We ran DFT (r2SCAN) on PdNaK₂F₆ (space group I4/mmm) (remark: the magnetic order is undecided) and found that its net spin moment is 0.00 μB per atom.